Calculated properties

* epsilon-Ti$_{2}$N in P4$_{2}$/mnm, (001)-oriented surface, 7.5 Å thick: PBE near-Fermi-level density of states (DOS, window half-width ≈ 0.2 eV) 0.905 states/eV per atom